Within r2SCAN meta-GGA, monoclinic Co2 Ni1 (C2/m) is found to have a magnetization of 1.59 T and a spin polarisation at the Fermi level of -73 %.
triclinic Ag2 Cl8 K1 Np1 (P1̄) was studied in r²SCAN+rVV10, where its magnetization equals 0.072 T.
monoclinic K2 Np1 Pu1 S4 (P2/m) was studied in r²SCAN+rVV10, where its magnetization equals 0.49 T.
Within r2SCAN meta-GGA, hexagonal Mn1 Sn2 Ta6 (P6̄2m) is found to have a magnetization of 0.056 T and a spin polarisation at the Fermi level of 5 %.
monoclinic Ca2 O11 P3 V1 (P2₁/c) was studied in r²SCAN+U, where its magnetization equals 0.12 T.
Within r2SCAN meta-GGA, monoclinic Ir2 Mg1 Sr2 (C2/c) is found to have a magnetization of 0.037 T and a spin polarisation at the Fermi level of -13 %.
Within r2SCAN meta-GGA, monoclinic Ag3 Cr2 Se6 Ti1 (C2/m) is found to have a magnetization of 0.21 T and a spin polarisation at the Fermi level of -100 %.
KSr2F6 (Immm) was studied in r2SCAN meta-GGA, where its magnetization equals 0.075 T.
triclinic C₁₀H₈CuN₂O₆V₂ (P1̄) was studied in r²SCAN+rVV10, where its magnetization equals 0.039 T.
Tl3Np3ZrS8 (R-3m) was studied in r²SCAN+rVV10, where its magnetization equals 0.34 T.
Within r²SCAN+rVV10, CuMnSb2Se5 (Cmc21) is found to have a magnetization of 0.22 T and a spin polarisation at the Fermi level of 88 %.
Within r²SCAN+rVV10, rhombohedral At2 O1 Pa1 (R3m) is found to have a magnetization of 0.10 T.
KPbSnBr6 (P-31c) was studied in r²SCAN+rVV10, where its magnetization equals 0.036 T.
Within r2SCAN meta-GGA, Ni2Zn (Pnma) is found to have a magnetization of 0.14 T and a spin polarisation at the Fermi level of -32 %.
La6C2O2N (C2/m) was studied in r2SCAN meta-GGA, where its magnetization equals 0.056 T and its spin polarisation at the Fermi level equals 6 %.
Within r2SCAN meta-GGA, hexagonal In1 Ir1 Zr1 (P6̄2m) is found to have a magnetization of 0.017 T and a spin polarisation at the Fermi level of 23 %.
orthorhombic Fe3 Ti1 (Cmcm) was studied in r2SCAN meta-GGA, where its magnetization equals 1.28 T and its spin polarisation at the Fermi level equals -44 %.
Within r²SCAN+U+rVV10, triclinic Br6 Cu1 Mn1 Na2 (P1) is found to have a magnetization of 0.17 T.
Within r2SCAN meta-GGA, orthorhombic B7 Cr1 Nb3 (Cmcm) is found to have a magnetization of 0.12 T and a spin polarisation at the Fermi level of 8 %.
tetragonal Fe5 Ga1 Zn2 (I4/mmm) was studied in r2SCAN meta-GGA, where its magnetization equals 1.50 T and its spin polarisation at the Fermi level equals -48 %.
Within r²SCAN+rVV10, Ba4AgAsI2 (P2/m) is found to have a magnetization of 0.031 T and a spin polarisation at the Fermi level of -3 %.
orthorhombic Ga2 Pd1 Sr3 (Pnma) was studied in r2SCAN meta-GGA, where its magnetization equals 0.014 T and its spin polarisation at the Fermi level equals 2 %.
Within r²SCAN+U, Cs3VCl6·4H2O (Immm) is found to have a magnetization of 0.052 T.
orthorhombic Co3 Ge1 (Cmcm) was studied in r2SCAN meta-GGA, where its magnetization equals 1.08 T and its spin polarisation at the Fermi level equals -33 %.
Within r²SCAN+U, rhombohedral Cr3 F12 Fr2 Li1 (R3̄m) is found to have a magnetization of 0.38 T.
Within r²SCAN+U, orthorhombic Co1 F3 Rb1 (Cmcm) is found to have a magnetization of 0.16 T.
orthorhombic Ag1 O3 Pu1 (Pnma) was studied in r²SCAN+U, where its magnetization equals 0.50 T.
Within r2SCAN meta-GGA, tetragonal Co8 Mn1 (I4/mmm) is found to have a magnetization of 2.09 T and a spin polarisation at the Fermi level of -52 %.
Within r2SCAN meta-GGA, tetragonal Ir4 Pd1 Y5 (P4/mmm) is found to have a magnetization of 0.013 T and a spin polarisation at the Fermi level of 13 %.
orthorhombic Ru5 Y2 Zn5 (Pmmm) was studied in r2SCAN meta-GGA, where its magnetization equals 0.079 T and its spin polarisation at the Fermi level equals 6 %.
triclinic C₁₂H₁₂Cu₃N₈ (P1̄) was studied in r²SCAN+rVV10, where its magnetization equals 0.034 T.
Within r²SCAN+rVV10, rhombohedral Ce3 In1 K4 Se8 (R3̄m) is found to have a magnetization of 0.069 T and a spin polarisation at the Fermi level of 85 %.